formula  space group  method  magnetic moment [μB/atom]
MnFeP4  #10  PBE  0.17